DFT results

crystal	space group	case	functional	remark	result	observed
monoclinic HfO4V	Pc, #7	ε_biax = -2% in the (001) plane	PBEsol	-	N(E) within ~0.4 eV of E_F 0.345 states/eV per atom; spin polarization around the Fermi energy 96.47 %; highest spin magnetic moment among all atomic sites 0.744 μB; strain energy 10.14 meV atom⁻¹; mean in-plane normal stress in the tension-positive convention -7.683 GPa	-
SrZnSn2O6	P4/mmm	-	LDA	doubtful: the gap is so narrow that the bands may be inverted	direction-averaged hole mass m_h (harmonic mean) 1.180 m0	-
hexagonal HfRhSi	P-62m, #189	-	SevenNet-0 (machine-learned potential)	-	average volume per atom 15.9 Å^3/atom	-
monoclinic Bi2Co3Te2	C2/m, #12	-	MACE-MPA-0 (machine-learned potential)	without LO-TO splitting	highest Γ-point phonon frequency 246 1/cm	-
cubic cadmium monosulfide	F-43m, #216	-	LDA	-	birefringence n_∥ − n_⊥ relative to the optic axis 0.000	CdS (P63mc): size of the birefringence 0.03 (single crystal)
trigonal ordered CdS0.5Se0.5	P3m1, #156	-	MACE-MPA-0 (machine-learned potential)	-	average volume per atom 28.2 Å^3/atom	-
tetragonal yttrium monoaluminate	I4/mcm, #140	-	r²SCAN	doubtful: it includes the strain energy of another functional's geometry	relative energy vs. the R-3c polymorph 20.88 meV atom⁻¹	-
trigonal HfN3Zr2	P-3m1, #164	-	PBEsol	-	N(E) within ~0.2 eV of E_F 0.304 states/eV per atom	-